Simulation summary

Q: What does PBEsol+D3(BJ) give for rhombohedral Se (selenium) (R-3m, no. 166)?
A: The calculated band gap is 0.00 eV.
In experiments on Se (hexagonal, P3121), the band gap is 1.74 eV (300 K).

Q: What does HISS give for C12H16Cl4N2O6Pt (P-1) (at 8 GPa)?
A: The calculated band gap is 2.70 eV.

Q: What does B3LYP give for orthorhombic Ca4SnSiO8 (Cmmm, no. 65)?
A: The calculated band gap is 5.74 eV.

Task: estimate the BEEF-vdW result for tetragonal Mg4GaPb (P4/mmm, no. 123).
Answer: calculated band gap 0.00 eV

Task: estimate the sX-LDA result for Na2AgTl3S6 (C2/m) (+1.5% biaxial strain in the (001) plane).
Answer: calculated band gap 0.75 eV

Q: What does HSE06 give for CuPtNi2Al2 (Amm2) (+1.6% uniaxial strain along [001], other dimensions held)?
A: The calculated band gap is 0.00 eV.

Q: What does HSE06 give for Pb2CdSnTe4 (Cccm)?
A: The calculated band gap is 0.00 eV.

Q: What does HSE06 give for Sn2BiScSe2S3 (Cm) (+2.4% biaxial strain in the (001) plane)?
A: The calculated band gap is 1.01 eV.